Computed values

Cr$_8$Ru$_5$(10$\bar{1}$1) surface (R$\bar{3}$m, #166), film 7.9 angstroms in thickness; PBEsol; work function: 4.5 eV
Mg$_2$Y$_3$Sc (P4/mmm, #123); MACE-MPA-0 (machine-learned potential); E$_f$: 0.0 eV atom⁻¹
In$_6$NP$_3$As$_2$ (Pm, #6), neutral vacancy on the In sublattice (site 5 of 6), 24-atom host supercell; r2SCAN (remark: doubtful); total magnetic moment per cell: 1 μB
Ti$_2$Ru$_3$RhAl$_2$ (Pmm2, #25), neutral vacancy on the Ru sublattice (next to 2 Al and 6 Ti), 32-atom host supercell; r2SCAN; average displacement of first-nearest-neighbor atoms away from the defect site: -0.045 Å; max. displacement of host atoms: 0.059 Å